Computed values

O atom loss from gas-phase COF<sub>2</sub>⁻ to give CF<sub>2</sub>⁻
functional: ωB97M-V//ωB97X-D3(BJ)
remark: not checked against measurements
ΔE<sub>diss</sub>(0 K): 6.59 eV

gas-phase dissociation HfCl(OMe)⁺ → Hf(OMe) + Cl⁺
functional: ωB97M-V//ωB97X-D3(BJ)
remark: not checked against measurements
ΔE<sub>diss</sub>(0 K): 11.26 eV

the aqueous cleavage of the Ge-Ge bond of Ge(SiH3)2(OH)-GeH3 (a cluster model of SiGe) by water, 3 further explicit waters, in pure water, associative path
functional: LC-ωPBE-D3(BJ)/SMD//B3LYP-D4
remark: this method missed its lab check; the change with temperature is unreliable; ωB97M-V's barriers for Ge and SiGe are far above those from measured etch rates
log10 of the reaction rate per bond in 1/s from the Eyring equation for pure water at 80 °C: -12.0
log10 of the reaction rate per bond in 1/s from the Eyring equation for pure water at 160 °C: -9.0

SiCl<sub>3</sub>OH(ads) → SiCl<sub>2</sub>OH(ads) + Cl(ads) on Si-terminated tetragonal MoSi<sub>2</sub>(112)
functional: rev-vdW-DF2
remark: not checked against measurements
reaction energy with each species adsorbed separately: -1.21 eV

the reaction AlH(CH3)2* → Al(CH3)2* + H* on Al/Sc-terminated Al3Sc(111) precovered with 16.4 Al per nm², 1.16 nm² cell
functional: harmonic transition-state theory on RPBE//rev-vdW-DF2
remark: the barrier may be too high, as the path starts above the reactants' lowest state; counts from the reactant's rearranged layer
log10 of the probability of reaction per surface impingement from the gas at 300 °C: -0.1

clean MgO(100), C atom (bonded to 3 H and Al, and to Mg of the surface) of intact adsorbed AlMe3, coverage = 0.71/nm2
functional: PBEsol ΔSCF on r2SCAN+rVV10 geometries
remark: its lab check passed, but had no case like this
C 1s binding energy (referenced to the vacuum level of the adsorbate-free surface, calibrated to one measured line): 287.85 eV

the reaction O2* → 2 O* on Ru(0001) precovered with 2.5 acac per nm², 1.59 nm² cell, acac: acetylacetonate
functional: harmonic transition-state theory on rev-vdW-DF2
remark: this method missed its lab check on clean surfaces' barriers; the barrier may be far too high, as the top wasn't joined to the reactant; no saddle, as the path falls straight to the products
lg(k<sub>rev</sub>/s⁻¹) at 300 °C, site-normalised, unit coverages: -19.4

pair of neutral Ag and Ir atoms in vacuum, lowest state identified, atoms colliding head-on, vs. initial relative kinetic energy
functional: scalar-relativistic PBE0
remark: not checked against measurements
minimum interatomic separation R<sub>min</sub> in a collision at 300 eV: 0.975 angstrom
minimum interatomic separation R<sub>min</sub> in a collision at 1000 eV: 0.740 angstrom
minimum interatomic separation R<sub>min</sub> in a collision at 3000 eV: 0.545 angstrom

bare (111)-oriented copper surface, ordered monolayer of the carboxylic acid C19H38O2 (R-COOH → RCOO* + ½ H2, R = octadecyl), grafting density 5.21 molecules/nm², 2 per simulation cell
functional: r2SCAN+rVV10 on rev-vdW-DF2 geometries
remark: this kind of calculation missed its lab check; such changes were mostly too negative
work function change upon coating: -1.08 eV

(0001)-oriented α-Al<sub>2</sub>O<sub>3</sub> with a hydroxylated surface (15.3 bridging OH sites/nm²), band of the umbrella of CH3 bonded to N (2 modes per cell) at the reacting site after the step O-H* + SiMe2(NMe2)2 → O-SiMe2(NMe2)* + HNMe2, 1.4 nm² supercell
functional: rev-vdW-DF2
remark: such values missed their lab check in r2SCAN+rVV10; the product may have lower forms
intensity-weighted band centre (harmonic): 1395 cm-1

dissociative electron attachment to gas-phase S(NH<sub>2</sub>)<sub>2</sub> producing H<sub>2</sub>NS⁻ and NH<sub>2</sub>
functional: r2SCAN-D4//ωB97X-D3(BJ)
remark: not checked against measurements
0 K thermochemical threshold energy: 1.39 eV

pair of neutral P and Y atoms in vacuum, lowest state identified, atoms colliding head-on, vs. initial relative kinetic energy
functional: scalar-relativistic r2SCAN
remark: not checked against measurements
minimum interatomic separation R<sub>min</sub> in a collision at 1000 eV: 0.524 angstrom
minimum interatomic separation R<sub>min</sub> in a collision at 3000 eV: 0.3487 angstrom

regular O site near the a-Al<sub>2</sub>O<sub>3</sub>/bixbyite In<sub>2</sub>O<sub>3</sub>(001) interface, 1.9 Å into the amorphous Al2O3 from interface 2, total charge +1, reaction: O-H → H on another O, sought towards the channel's middle
functional: HSE06
remark: one path at one site in one model; not checked against measurements
E<sub>a</sub>,fwd: 0.33 eV
reverse barrier: 0.80 eV
ΔE = E<sub>final</sub> − E<sub>initial</sub>: -0.47 eV

TiSi<sub>2</sub> (space group Cmcm), shear displacement by [10-1] across the (010) plane, d = 1.58 Å between the atomic planes on either side of the cut, cell setting with a < c < b
functional: r2SCAN
length of the slip vector, b: 5.015 angstrom

SrPd2Sb2 (space group P4/nmm)
functional: r2SCAN
lattice parameter a: 4.679 angstrom
cell parameter along the c axis: 10.720 angstrom
measured: a = 4.653, c = 10.629 Å (CaBe2Ge2 type, polycrystal, 298 K, 1.4 K superconducting phase (LSP), powder XRD)

Ti2N (space group P42/mnm), Cu migration by the vacancy mechanism, on Ti's site, paired with a vacancy of Ti
functional: r2SCAN
remark: not checked against measurements
solute–vacancy binding energy (positive = attractive): 0.42 eV